First-principles data

## B4 ZnO with 2.08 uncompensated O vacancies per 100 O sites, fully relaxed Zn$_{48}$O$_{47}$ supercell
HSE06 results
remark: not checked against measurements
static relative permittivity ε$_{r}$ normal to c at constant strain: 8.59
ε$_{33}$^S (static): 9.50

## surface reaction Ru(CH3CH(CH2)CH3)Cl3(ads) + H(ads) → RuCl3(ads) + CH3CH(CH3)CH3(ads) on aluminum-terminated RuAl(100)
RPBE//rev-vdW-DF2 results
remark: a lower minimum lies just before the saddle
activation energy E$_{a}$ (reference: reactants adsorbed separately): 0.31 eV

## gas-phase reaction LaCp2(NHtBu) → LaCp2 + NHtBu
a collision-limit estimate on PBE0-D3(BJ) results
remark: not checked against measurements
log10 k$_{∞}$ (s⁻¹), upper bound, 200 °C: -19.7
log10 k$_{∞}$ (s⁻¹), upper bound, 300 °C: -12.9
log10 k$_{∞}$ (s⁻¹), upper bound, 400 °C: -8.1

## gas-phase dissociative ionization e⁻ + BMe2(NHtBu) → BMe(NHtBu) + CH3⁺ + 2 e⁻
r2SCAN-D4//ωB97X-D3(BJ) results
remark: not checked against measurements
thermochemical onset at 0 K: 14.07 eV

## ZrSi$_{2}$ (space group No. 63), Zr vacancy
PBEsol results
remark: the same calculation in r2SCAN missed its lab check on diffusion in compounds; a lower path may exist
E$_{m}$ (∥ a): 5.13 eV
E$_{a}$ for diffusion ∥ a, including the formation energy, stoichiometric material at 300 °C: 6.39 eV
migration energy E$_{m}$ (∥ c): 5.31 eV
c-axis diffusion activation energy Q, E$_{f}$ + E$_{m}$, stoichiometric composition at 300 °C: 6.57 eV

## initially clean asymmetric-dimer Si(100)-p(2×2) with Cl added to a coverage of 3.4 × 10¹⁴ atoms/cm², recoil ejection of SiCl from the surface, SiCl with 3 Si-Si bonds to the surface given 9.252 eV of translational energy straight out along the normal, its Si starting 1.94 Å under the highest atom, single run in a 1.18 nm² cell at 0 K
r2SCAN molecular dynamics results
maximum substrate atom displacement at the moment of SiCl escape: 1.08 Å

## CH$_{2}$NH$_{2}$ on the (321) surface of molybdenum
rev-vdW-DF2 results
remark: this method missed its lab check
E$_{form}$ (ref. CH$_{4}$(g), NH$_{3}$(g), H$_{2}$(g)): -0.26 eV

## free-standing (100) slab of tetragonal (P42/nmc) HfO$_{2}$ with 8 cation layers, orientation given for a 3.6 × 3.6 × 5.2 Å bulk cell, 1 × 2 nitrogen atoms replacing 1 × 3 oxygen atoms per 37 Å² cell on each face
r2SCAN+rVV10 results
remark: not checked against measurements; it may have no barrier to the lower form; only metastable; the k-mesh can miss a band edge
EA (bulk band edge, mean of both faces): 1.27 eV

## amorphous phase of In-Ga-Zn-O with 1:2:1 cation stoichiometry, Ga atom (bonded to 4 O; 3.93 Å from the defect) at an O vacancy (charge +2; the missing O was bonded to 3 In; nearest metals In at 2.3 Å, In at 2.5 Å, In at 2.7 Å, Ga at 3.3 Å and Ga at 3.9 Å)
r2SCAN results
remark: such values missed their lab check; a learned potential made the glass; the sign means little, as η is near 1
NQCC C_Q for Ga-71: 14.8 MHz
η (EFG): 0.97

## amorphous InGaZnO4, O atom (bonded to 1 In, 1 Ga and 1 Zn at 1.83 to 2.14 Å), defect-free, quenched sample 8
r2SCAN with semicore states results
remark: such values missed their lab check; a learned potential made the glass
C_Q(¹⁷O): 4.72 MHz

## gas-phase dissociation SiH3(NMe2)⁺ → SiH3 + NMe2⁺
ωB97M-V//ωB97X-D3(BJ) results
remark: not checked against measurements; a ground state's spin is unsure; the ion is taken intact, though it has a lower isomer
dissociation energy (T = 0 K): 4.59 eV

## monoclinic (P21/c) HfO$_{2}$ with Y on 6.25% and Ti on 3.12% of cation sites and compensating vacancies on 1.56% of O sites, fully relaxed Hf$_{29}$Y$_{2}$TiO$_{63}$ supercell, one special quasi-random structure
PBEsol results
tr(ε^S)/3 (static, relative): 18.3
lowest principal static dielectric constant at constant strain: 15.7
intermediate principal component of the static permittivity tensor (clamped): 18.7
maximum principal static dielectric constant, strain-clamped: 20.6